Calculated properties

Calculations on Ag1 Cl6 Cs2 Sc1 [No. 123] (P4/mmm order with 33% unlike pairs) with r2SCAN meta-GGA (remark: doubtful: it includes the strain energy of another functional's geometry) yield a total energy with respect to the Fm-3m-ordered phase of 69.80 meV atom⁻¹.
Calculations on Cs2AgBiBr6 [P4/mmm] (P4/mmm order with 33% unlike pairs) with RPBE+D3 (remark: doubtful: it includes the strain energy of another functional's geometry) yield a total energy with respect to the Fm-3m-ordered phase of 70.14 meV atom⁻¹.
With optB88-vdW, we obtain for Hf1 Nb1 O6 Pb2 [No. 123] (P4/mmm order with 67% unlike pairs) (remark: doubtful: it includes the strain energy of another functional's geometry) a total energy with respect to the Fm-3m-ordered phase of -1.856 meV atom⁻¹.
With PBE+D3, we obtain for Ag2 Li1 Sn1 [No. 221] (remark: doubtful: it includes the strain energy of another functional's geometry) a total energy with respect to the Fm-3m-ordered phase of 46.05 meV atom⁻¹.
Calculations on Br6 Cs2 In1 Li1 [No. 123] (P4/mmm order with 67% unlike pairs) with PET-MAD-S 1.6 (machine-learned potential) yield a total energy with respect to the Fm-3m-ordered phase of 24.76 meV atom⁻¹.
Calculations on Hf1 O6 Sr2 Ti1 [No. 123] (P4/mmm order with 33% unlike pairs) with DFT (PBE) yield a total energy with respect to the Fm-3m-ordered phase of 11.24 meV atom⁻¹.
With rev-vdW-DF2, we obtain for Cl6 Cs2 Li1 Y1 [No. 123] (P4/mmm order with 33% unlike pairs) (remark: doubtful: it includes the strain energy of another functional's geometry) a total energy with respect to the Fm-3m-ordered phase of 81.76 meV atom⁻¹.
With PBE+D3(BJ), we obtain for Cs2LiLaCl6 [P4/mmm] (P4/mmm order with 33% unlike pairs) (remark: doubtful: it includes the strain energy of another functional's geometry) a total energy with respect to the Fm-3m-ordered phase of 80.53 meV atom⁻¹.
With rigid-ion Morse (force field), we obtain for Ba1 O6 Sr1 Ti2 [No. 123] (P4/mmm order with 67% unlike pairs) a total energy with respect to the Fm-3m-ordered phase of -3.006 meV atom⁻¹.
Calculations on Ni2MnIn [P4/mmm] with SevenNet-0 (machine-learned potential) yield a total energy with respect to the Fm-3m-ordered phase of 57.20 meV atom⁻¹.
With DFT (PBE), we obtain for BaSrZr2O6 [P4/mmm] (P4/mmm order with 67% unlike pairs) (remark: doubtful: it includes the strain energy of another functional's geometry) a total energy with respect to the Fm-3m-ordered phase of -1.523 meV atom⁻¹.
Calculations on Mo3 Ta1 [No. 51] with SevenNet-l3i5 (machine-learned potential) yield a total energy with respect to the Fm-3m-ordered phase of 15.43 meV atom⁻¹.